First-principles data

MoFeB2 in Amm2 / r²SCAN / elastic stiffness C11: 497 GPa / elastic stiffness C12: 111 GPa / elastic stiffness C13: 192 GPa / elastic stiffness C22: 430 GPa / elastic stiffness C23: 216 GPa / elastic stiffness C33: 504 GPa
LaHfGa in P4/nmm / r²SCAN / maximum spin moment within an atomic sphere: 0.18 Bohr magnetons
LaNb(PO4)2(SO4) in Cc / r²SCAN / density of states effective mass for electrons: 7.1 m0 / effective density of states for electrons at T = 300 K: 4.7e+20 cm^-3 / energy separation to the next conduction band: 0.06 eV / hole effective mass mp*: 5.0 m0 / hole DOS mass mdh: 6.2 m0 / Nv at 300 K: 3.9e+20 cm^-3
SrCoB in P4/nmm / r²SCAN+rVV10 / formation energy per atom: -0.22 eV/atom
CeAl2CmO6 in Imm2 / r²SCAN+U / splitting between the top valence band and the next same-spin band: 2.39 eV / energy separation between the spin-up and spin-down valence-band maxima: 1.68 eV
BaAu2SiS4 in I222 / r²SCAN+rVV10 shifted to the HSE06 gap / static refractive index n(0): 2.48 / electronic part of the relative permittivity (εel): 6.17 / 589 nm refractive index: 2.67 / optical anisotropy Δn in the long-wavelength limit: 0.112 / birefringence value (Δn) at λ = 589 nm: 0.057 / direct absorption onset at α = 1 μm⁻¹: 2.79 eV
Y3PdAl3Si2 in P-62m / r²SCAN / number of 3p electrons per silicon atom in filled states: 3.0 / band center ε_3p − EF of occupied Si states: -3.09 eV
Ba8CuN2 in C2/m / r²SCAN+rVV10 / Bader volume averaged over Ba sites: 57.9 Å^3 / Bader volume averaged over Cu sites: 44.5 Å^3 / Bader volume averaged over N sites: 25.1 Å^3
PbMn2SnO6 in R3 / r²SCAN+U shifted to the HSE06 gap / static refractive index n(0): 2.64 / electronic part of the relative permittivity (εel): 6.96 / 589 nm refractive index: 3.30 / optical anisotropy Δn in the long-wavelength limit: 0.074 / birefringence value (Δn) at λ = 589 nm: 0.193 / direct absorption onset at α = 1 μm⁻¹: 1.72 eV
Gd3Mg3CuIn2 in P-62m / r²SCAN / number of 5d electrons per gadolinium atom in filled states: 2.3 / band center ε_5d − EF of occupied Gd states: -1.42 eV / number of 4f electrons per gadolinium atom in filled states: 7.0 / band center ε_4f − EF of occupied Gd states: -5.52 eV / number of 3d electrons per copper atom in filled states: 9.8 / band center ε_3d − EF of occupied Cu states: -2.90 eV
Zr3Pd2In in P4/mmm / r²SCAN / cell volume per atom: 19.7 Å^3/atom
Zr2NiPt in Amm2 / r²SCAN / bare Drude plasma energy: 3.78 eV / lowest principal unscreened plasma frequency: 3.36 eV / lowest plasmon frequency: 14.37 eV / total solar absorptance of an opaque surface: 42 % / visible light transmittance of a 10 nm film: 24 % / hyperbolic spectral bandwidth Δ(ħω): 0.00 eV